Simulation summary

Calculations on a F-on-O substitution complexed with a Sc-on-Mg substitution in magnesium monoxide (charge +1, spin 1/2, about C2v symmetry, nucleus: Mg with 6 O at 2.10 to 2.13 Å, 2.97 Å from the atom with the most spin, mean of 2 alike) with HSE06 (remark: the isotropic part lacks core polarization) yield a ²⁵Mg Fermi contact term a$_{iso}$ of 0.58 MHz and an axial component b of the ²⁵Mg hyperfine tensor (A$_∥$ = A$_{iso}$ + 2b) of -0.21 MHz.